Simulation summary

r²SCAN with spin-orbit coupling run on Bi2Sn3Se6 (R-3m) finished: energy gap at the r²SCAN level with spin–orbit interaction = 0.00 eV
r²SCAN with spin-orbit coupling run on tetradymite-type Sb2Te2Se finished: energy gap at the r²SCAN level with spin–orbit interaction = 0.14 eV